compound; space group; system; theory; remark; result
Sr2OF2; Cmmm; -; LAK; doubtful; hole effective mass mh* harmonically averaged over directions 3.193 m0
Ba2NiWO6; Fm-3m; -; r2SCAN; doubtful; hole effective mass mh* harmonically averaged over directions 0.728 m0
aluminium niobate (AlNbO4); P-4m2, tetragonal; -; r2SCAN; doubtful; hole effective mass mh* harmonically averaged over directions 1.070 m0
CdZnTe2; P3m1; -0.5% biaxial strain in the (0001) plane; PBE; -; "hole effective mass mh* harmonically averaged over directions 0.185 m0; strain energy Es 0.460 meV/atom; mean in-plane normal stress in the tension-positive convention -0.386 GPa"
Sc2LuAlO6; P-6m2; at 1.5 GPa; PBEsol; -; hole effective mass mh* harmonically averaged over directions 1.181 m0
NaAg4Br5; C2/m; +1.6% biaxial strain in the (001) plane; WC; doubtful; hole effective mass mh* harmonically averaged over directions 0.652 m0
palladium thiophosphate (Pd3P2S8); P-3m1, trigonal; -3% axial strain in the [1-100] direction; PBE+D3(BJ); -; "hole effective mass mh* harmonically averaged over directions 1.144 m0; strain energy Es 1.375 meV/atom; tension-positive uniaxial stress -0.613 GPa"
Zn3InGaO6; R3m, rhombohedral; +2% axial strain in the [0001] direction; PBE; doubtful: the differences between the cells may be largely numerical noise or rounding; hole effective mass mh* harmonically averaged over directions 0.873 m0